According to PBE, ordered Sc0.8Al0.2N(100) surface (C2/m) (18.2 Å thick layer) has a vacuum work function of 3.21 eV.
According to PBE, Ti1 W2(100) surface (C2/m) (11.8 Å thick layer) has a surface energy γ of 2.90 J/m².
According to PW91, a neutral P-on-In antisite defect in CuPt-ordered In0.5Ga0.5P (R3m) (28-site supercell, all Δμ = 0 relative to the elemental phases) (remark: doubtful: it includes the strain energy of another functional's geometry) has a defect formation energy of 1.63 eV.
According to PBEsol, ordered ZnS0.5Te0.5(11-20) surface (P3m1) (4.0 Å thick layer) has an average nearest-neighbour interatomic distance of 2.322 Å, a geometric slab thickness excluding atomic radii of 2.857 Å and a shortest interatomic contact of 2.243 Å.